Simulation summary

Crystal	Symmetry	System	Theory	Remark	Effective mass of electrons [m_0]	experiment
Pb3O4	P42/mbc	+1% uniaxial strain along [100]	PBEsol	-	0.36	-
AlB3N4	Imm2	at 3 GPa	r2SCAN+D3(BJ)	doubtful	0.83	-
GaAlO3	R3m	-	TASK	-	0.35	-
4H-SiC	-	+2% biaxial strain in the (0001) plane, other dimensions held	PBE	doubtful: the result may have an error that comes from the set-up or the analysis	0.35	unstrained SiC (4H, P63mc): electron mass = 0.4 m_e (per valley with 3 valleys, used for Richardson constant on (0001))
Mg2SnSiN4	Aem2	-	SCAN	-	0.26	-
LaLuAl2O6	R32	+2.4% biaxial strain in the (0001) plane, other dimensions held	r2SCAN	-	1.75	-
ThHf2O6	P-31m	-	PBEsol	doubtful: two programs disagree under PBEsol	2.09	-
SiO2	Cc	-1.2% uniaxial strain along [010]	PBEsol	-	0.55	SiO2 (amorphous): electron mass = 0.5 m_e (film, tunnelling effective mass, thermally grown thin oxide, Fowler-Nordheim tunnelling)
LaZnPO	P4/nmm	+0.5% biaxial strain in the (100) plane	r2SCAN	-	0.26	-
orthorhombic CaHfO3	Pnma	-	PBE	-	0.82	-
Ga3PO7	R3m	+1% biaxial strain in the (0001) plane	PBE	-	0.32	-
willemite-II Si3N4	-	+2.4% biaxial strain in the (111) plane, other dimensions held	PBEsol	-	0.74	Si3N4 (amorphous): electron mass = 0.5 m_e (film, approximate value)
Ga3AlP3As	Cm	+1.5% biaxial strain in the (001) plane	PBE+D3(BJ)	-	0.10	-
Mo2SeTe3	P3m1	-	rev-vdW-DF2	-	0.51	-
Pb2HfSnO6	Pmm2	-	PBE	-	0.43	-
Sr2HfTiO6	I4/m	-	PBE	doubtful	0.81	-
Ni2HfSnO6	R3	-	RPBE	doubtful	2.57	-
KLaSiS4	P21/m	+2.4% biaxial strain in the (001) plane, other dimensions held	PBEsol	-	1.46	-
CdZnGe2O6	R3	on the lattice of CdZnSn2O6	PBEsol	-	0.15	-
BaPbTi2O6	Amm2	at 9 GPa	GLLB-SC	-	0.81	-
alpha-Cs3Sb2Cl9	P321	-2.25% biaxial strain in the (11-20) plane, other dimensions held	BLYP	-	1.00	-
CuBiBr2I2	P2/m	at 3 GPa	LDA+U	-	0.36	-
BaSrHf2O6	P4/mmm	-	GLLB-SC	-	0.56	-
Na2H2SbBr	Pm	-	PBE	doubtful	0.12	-
8H-ZnS	P63mc	-3% biaxial strain in the (0001) plane, other dimensions held	PBE	-	0.18	unstrained ZnS (phase not stated): electron mass = 0.28 m_e (300 K)
Na2InScF6	Fm-3m	-	PBEsol	-	0.78	-
TiO2	Fd-3m	-2.25% biaxial strain in the (110) plane	PBE	-	0.91	unstrained TiO2 (anatase, I41/amd): electron mass = 1 m_e (approximate)
ScIn4GaN6	C2/m	-2.4% biaxial strain in the (001) plane	PBEsol	-	0.12	-
Na2Mg2CS	P4mm	+1.5% biaxial strain in the (001) plane, other dimensions held	PBEsol	-	0.16	-
Tl2CdSe2O6	R-3m	on the lattice of K2CdSe2O6	PW91	-	0.71	-
cubic perovskite BaTiO3	-	+1% uniaxial strain along [001]	revPBE	-	0.58	unstrained BaTiO3 (phase not stated): electron mass = 10 m_e (smallest effective mass, slightly oxygen-deficient)
Ba3ZrSn2O9	Cmmm	-	PBE	-	0.29	-